polar o-phase (Pca21) HfO$_2$ (001) film with 6 layers of metal ions and vacuum on both sides, c-axis polarization, 1×2 cell (52 Å²) containing 1 O vacancy and 1 Be in place of Hf, the dopants in the outermost cation plane on the P− side, with 2 OH⁻ adsorbed on P+ and 2 H⁺ on P−
functional: r2SCAN+rVV10
remark: not checked against measurements; includes a lasting rearrangement of the host
mean effective coordination number of Be: 2.9
mean bond length of Be: 1.538 Å
mean Bader charge of Be: 1.72 e
shortest distance from Be to O vacancy: 2.23 Å
mean change in the bond vectors far from the dopants: 0.01 Å